Q: What does DFT (LDA) give for YHBrI (P6₃mc) (uniaxially strained by +2% along [0001])?
A: The lowest zone-center optical phonon frequency (negative if imaginary) is 13.30 1/cm.

Q: What does DFT-PBEsol give for MnZn₂CoSe₄ (P4̄2m) (uniaxially strained by +1.5% along [001]) (remark: doubtful)?
A: The lowest zone-center optical phonon frequency (negative if imaginary) is 57.72 1/cm.

Q: What does DFT-PBEsol give for LaCo₂SiAs (I4mm)?
A: The lowest zone-center optical phonon frequency (negative if imaginary) is 139.6 1/cm.

Q: What does DFT-PBEsol give for Hf₂GeSiO₈ (Cmm2)?
A: The lowest zone-center optical phonon frequency (negative if imaginary) is 77.07 1/cm, the mean electronic dielectric constant ε∞ is 4.540 and the direction-averaged n(0) is 2.131.

Task: estimate the optPBE-vdW result for CrB-type YSi (uniaxial ε_[010] = -4.5%, ε⊥ = 0).
Answer: lowest zone-center optical phonon frequency (negative if imaginary) 153.6 1/cm

Task: estimate the hybrid DFT (HSE06) result for zircon-type ScVO₄ (at 2 GPa).
Answer: lowest zone-center optical phonon frequency (negative if imaginary) 108.9 1/cm

Q: What does DFT (r2SCAN) give for ordered Mg₀.₅Cd₀.₅S (I4̄2d)?
A: The lowest zone-center optical phonon frequency (negative if imaginary) is 67.61 1/cm, the mean electronic dielectric constant ε∞ is 4.499, the direction-averaged n(0) is 2.121 and the Δn (ne − no) is -0.001.

Task: estimate the DFT-PBEsol result for Ga₂Si₂S₃O₃ (P1) (lattice parameters set to Al₂Si₂S₃O₃ values).
Answer: lowest zone-center optical phonon frequency (negative if imaginary) 98.56 1/cm, mean electronic dielectric constant ε∞ 6.361 and direction-averaged n(0) 2.522

Task: estimate the r2SCAN+rVV10 result for VSn₂Se₄Te₂ (C2/m) (lattice parameters set to VPt₂Se₄Te₂ values).
Answer: lowest zone-center optical phonon frequency (negative if imaginary) 28.49 1/cm

Task: estimate the PET-OMat-S (machine-learned potential) result for Al₃BP₃Sb (Pmm2).
Answer: lowest zone-center optical phonon frequency (negative if imaginary) 43.30 1/cm

Q: What does DFT-PBEsol give for PtLi₂In (P4/mmm)?
A: The lowest zone-center optical phonon frequency (negative if imaginary) is 85.46 1/cm, the basal-plane resistivity due to electron-phonon scattering at 300 K is 10.69 μΩ·cm, the phonon-limited resistivity along the c axis at 300 K is 18.22 μΩ·cm, the e-ph coupling constant is 0.520 and the electron mean free path at 300 K is 8.776 nm.

Q: What does DFT-PBEsol give for Rb₂AuCuSe₂ (C2/m) (uniaxially strained by +2% along [001])?
A: The lowest zone-center optical phonon frequency (negative if imaginary) is 22.79 1/cm, the mean electronic dielectric constant ε∞ is 4.981 and the direction-averaged n(0) is 2.232.

Q: What does DFT (r2SCAN) give for Au₆P₃Te₂Se (Cm)?
A: The lowest zone-center optical phonon frequency (negative if imaginary) is -33.36 1/cm.

Q: What does DFT (r2SCAN) give for HfZrCoNi (Amm2) ((001) in-plane biaxial strain of +1%)?
A: The lowest zone-center optical phonon frequency (negative if imaginary) is 108.7 1/cm.

Q: What does hybrid DFT (HSE06) give for ZrZn₂Ge (P4/mmm)?
A: The lowest zone-center optical phonon frequency (negative if imaginary) is 120.6 1/cm.

Task: estimate the hybrid DFT (HSE06) result for SrMgPdGe₂ (I4̄m2).
Answer: lowest zone-center optical phonon frequency (negative if imaginary) 88.02 1/cm